At the r2SCAN meta-GGA level, CsPtF6 (R-3m, no. 166) (ε_[1-100] = -2%, uniaxial) (remark: doubtful: the cells may differ in a second way, such as a distortion that only some of them made, so their differences needn't come from the stated change) shows a shortest Cs–neighbor distance in the first coordination shell of 3.000 Å and a d_max from Cs to its first coordination shell of 3.243 Å.